Simulation summary

Task: estimate the r2SCAN result for monoclinic ordered Sc0.25In0.5Ga0.25N (C2/m, no. 12) (+3% (010) biaxial strain) (remark: without LO-TO splitting).
Answer: highest zone-center phonon 587 cm-1

Q: What does r2SCAN give for rhombohedral ordered In0.2Ga0.8Sb0.6As0.4 (R3m, no. 160)?
A: The volume is 27.6 Å³/atom.

Task: estimate the HSE06 result for CrSn2 (P6222) (remark: not the ground state).
Answer: density of states within about 0.2 eV of the Fermi level 0.438 states/eV per atom, spin polarisation near the Fermi level 4.70 % and largest spin moment on one atom 4.288 μB

Q: What does PBEsol give for tetragonal GePbS4 (I-4, no. 82) (remark: doubtful)?
A: The hole mass (harmonic mean over directions) is 0.494 m_e.

Q: What does r2SCAN give for orthorhombic AlCuMg2 (Amm2, no. 38)?
A: The density is 3.309 g/cm³, the mean distance to the nearest neighbour is 2.663 Å, the lattice constant a is 4.307 Å, the lattice constant b is 3.100 Å, the lattice constant c is 10.46 Å and the mean distance from the Mg site to its 13 nearest neighbours is 2.995 Å.

Q: What does LDA give for TiPtCuIn (F-43m)?
A: The volume is 15.1 Å³/atom.

Q: What does PET-OMat-S (machine-learned potential) give for AgRhPt2Al4 (P4mm)?
A: The volume is 14.9 Å³/atom.

Q: What does PBEsol+SOC give for cubic FeMn2Si (F-43m, no. 216) (cell parameters taken from Mn2FeGe) (remark: doubtful)?
A: The magnetic moment is 0.50 μB/atom.

Q: What does optB88-vdW give for Hf3Ta3Sn2 (R32)?
A: The volume is 20.3 Å³/atom.

Q: What does r2SCAN+rVV10 give for Hf2AgNi3Al2 (P-4m2)?
A: The volume is 14.6 Å³/atom.

Task: estimate the r2SCAN result for Zr2CoNi (P21/m).
Answer: shortest distance from Zr to its first shell of neighbours 2.615 Å and longest distance from Zr to its first shell of neighbours 2.798 Å

Task: estimate the PBEsol result for NbV3Ni8 (Immm) (+1% biaxial strain in the (001) plane).
Answer: volume 11.8 Å³/atom

Task: estimate the optPBE-vdW result for TaAgAl (Imma).
Answer: volume 16.7 Å³/atom

Q: What does PBEsol give for trigonal HgScRbBr6 (P312, no. 149) (remark: without LO-TO splitting)?
A: The highest zone-center phonon is 244 cm-1.

Q: What does vdW-DF2 give for tetragonal ordered Cs0.5K0.5MgP (P4mm, no. 99)?
A: The formation energy is -0.82 eV/atom.

Q: What does vdW-DF2 give for Cd2SnGeBr8 (P-1)?
A: The volume is 33.8 Å³/atom.

Q: What does HSEsol give for tetragonal PtRh2Ir (I-4m2, no. 119)?
A: The volume is 13.7 Å³/atom.

Q: What does r2SCAN give for orthorhombic Al4CO4 (Cmc21, no. 36) (-1% strain applied along the [010] axis)?
A: The lowest optical phonon at the zone centre (negative if imaginary) is 159.6 cm⁻¹, the mean electronic relative permittivity is 3.149 and the long-wavelength refractive index (mean over directions) is 1.774.
In experiments on unstrained Al4CO4 (orthorhombic), the refractive index is 2.01 (at 589 nm, greatest principal value).

Q: What does r2SCAN+SOC give for trigonal Hf5NbC6 (P-3m1, no. 164)?
A: The formation energy is -1.08 eV/atom.

Q: What does vdW-DF3-opt1 give for tetragonal PdMoZr2 (P4/mmm, no. 123) (cell parameters taken from Ti2MoPd)?
A: The density of states within about 0.2 eV of the Fermi level is 0.501 states/eV per atom and the mean Fermi velocity is 3.506 10⁵ m/s.

Task: estimate the HISS result for MoSi2-type ZnTi2.
Answer: volume 16.0 Å³/atom

Q: What does PBEsol give for tetragonal RuTi2Mg3 (P4/mmm, no. 123)?
A: The resistivity times mean free path, ρλ (in the basal plane) is 10.90 10⁻¹⁶ Ω m², the resistivity times mean free path, ρλ (along c) is 26.20 10⁻¹⁶ Ω m², the Poisson's ratio (Hill average) is 0.296, the longitudinal speed of sound in a polycrystal is 5.384 km/s, the transverse speed of sound in a polycrystal is 2.898 km/s and the elastic Debye temperature is 366.0 K.

Task: estimate the PBE0 result for tetragonal ordered In0.25Al0.5Ga0.25Sb (I-4, no. 82) (remark: doubtful: it includes the strain energy of another functional's geometry).
Answer: energy of mixing from InAl3Sb4 and InGa3Sb4 in the I-42m structure 1.826 meV/atom

Q: What does PBEsol give for tetragonal Ru2TbB2 (I4/mmm, no. 139) (ε = -1.5% along [110], all other strain components zero)?
A: The lowest optical phonon at the zone centre (negative if imaginary) is 101.6 cm⁻¹.

Task: estimate the HSE06 result for monoclinic ordered Mg1.5Cd0.5OS (C2, no. 5) (cell parameters taken from Mg3ZnO2S2).
Answer: theoretical smallest direct gap 3.234 eV

Task: estimate the r2SCAN result for tetragonal ordered Sc0.6Ga0.2Al0.2N (I4mm, no. 107).
Answer: hole mass (harmonic mean over directions) 0.348 m_e

Task: estimate the rVV10 result for tetragonal Al2RuNi (I-4m2, no. 119).
Answer: volume 13.4 Å³/atom

Q: What does HSE06 give for CuIr3 (Cmmm) (+1.2% uniaxial strain along [100])?
A: The lowest optical phonon at the zone centre (negative if imaginary) is -30.20 cm⁻¹.

Q: What does vdW-DF-cx give for Sn2Pb3Si3 (Cmm2) (-0.5% biaxial strain in the (001) plane)?
A: The volume is 31.4 Å³/atom.

Q: What does HSE06 give for tetragonal Mg4P2O (I4/mmm, no. 139)?
A: The density is 2.690 g/cm³, the mean distance to the nearest neighbour is 2.245 Å, the lattice constant a is 4.017 Å, the lattice constant c is 13.40 Å and the mean distance from the P site to its 9 nearest neighbours is 2.777 Å.

Q: What does PBEsol give for ScHfAu2 (Fm-3m)?
A: The formation energy is -0.63 eV/atom.

Q: What does MACE-MPA-0 (machine-learned potential) give for rhombohedral ordered Cd0.2Zn0.8S0.6Te0.4 (R3m, no. 160) (under 1 GPa pressure)?
A: The volume is 24.6 Å³/atom.